With rev-vdW-DF2//r²SCAN+rVV10, we obtain for the reaction HI(g) → I(surface) + 1/2 H2(g) on initially bare Cu(100), after adsorbing 7.9 I per nm² (1.01 nm² cell) (remark: r2SCAN+rVV10 missed its lab check; a rebuilt layer, which a real surface needn't reach) a mean energy of reaction for building up this coverage from zero of -1.43 eV.

Calculations on the reaction 1/2 Br2(g) → Br(surface) on initially bare Al(111), after adsorbing 10.9 Br per nm² (0.83 nm² cell) with RPBE//r²SCAN+rVV10 (remark: r2SCAN+rVV10 missed its lab check; a rebuilt layer, which a real surface needn't reach) yield a mean energy of reaction for building up this coverage from zero of -1.40 eV and an average reaction energy from 7.3 per nm² to this coverage of -1.28 eV.

Calculations on the reaction H(surface) + 1/2 Br2(g) → Br(surface) + 1/2 H2(g) on silicon (111), monolayer hydrogen-terminated (one H per top Si atom), after 0.9 H per nm² are replaced by bromine (1.15 nm² cell) with RPBE//r²SCAN+rVV10 (remark: r2SCAN+rVV10 missed its lab check on metals) yield a mean energy of reaction for building up this coverage from zero of -1.17 eV.

With rev-vdW-DF2//r²SCAN+rVV10, we obtain for the reaction NH2(surface) + HCl(g) → Cl(surface) + NH3(g) on β-Si₃N₄(0001) with 6.0 NH₂ and 6.0 NH per nm², after Cl-for-NH₂ exchange at 2.0 per nm² (1.50 nm² cell) (remark: not checked against measurements) a mean energy of reaction for building up this coverage from zero of -0.46 eV and an average reaction energy from 0.7 per nm² to this coverage of -0.47 eV.

With r²SCAN+rVV10, we obtain for the reaction O(surface) + 1/2 S2(g) → S(surface) + 1/2 O2(g) on amorphous HfO₂ with 7.5 S-for-O substitutions per nm² on its originally clean surface (1.20 nm² cell) (remark: not checked against measurements; a rebuilt layer, which a real surface needn't reach; one patch of a glass that a learned potential made; the slab may be too thin) a mean energy of reaction for building up this coverage from zero of 2.05 eV.

Calculations on the reaction 1/2 N2(g) → N(surface) on initially bare Mo(100), after adsorbing 1.3 N per nm² (0.79 nm² cell) with rev-vdW-DF2//r²SCAN+rVV10 (remark: r2SCAN+rVV10 missed its lab check; r2SCAN+rVV10's magnetism here may be an artefact) yield a mean energy of reaction for building up this coverage from zero of -2.41 eV.

Calculations on the reaction HCl(g) → HCl(surface, split or whole) on AlN(10-10), with one NH2 on each top Al and one H on each top N, after adsorbing 6.5 HCl per nm² (0.93 nm² cell) with HSE06//r²SCAN+rVV10 (remark: not checked against measurements) yield a mean energy of reaction for building up this coverage from zero of -1.24 eV and an average reaction energy from 4.3 per nm² to this coverage of -1.21 eV.

Calculations on the reaction O(g) → O(surface) on Si0.5Ge0.5(100)-(2×1), with one Cl on each dimer atom, after adsorbing 13.1 O per nm² (1.23 nm² cell) with r²SCAN+rVV10 (remark: this method missed its lab check on metals; a rebuilt layer, which a real surface needn't reach; one random arrangement of the alloy) yield a mean energy of reaction for building up this coverage from zero of -6.70 eV.

With r²SCAN+rVV10, we obtain for the reaction O(surface) + 2 HBr(g) → 2 Br(surface) + H2O(g) on originally bare rutile-type TiO₂(110) slab with 3.5 O nm⁻² removed and 2 Br added in place of each (1.15 nm² cell) (remark: not checked against measurements; sensitive to the slab's thickness) a mean energy of reaction for building up this coverage from zero of -0.88 eV and an average reaction energy from 2.6 per nm² to this coverage of -0.30 eV.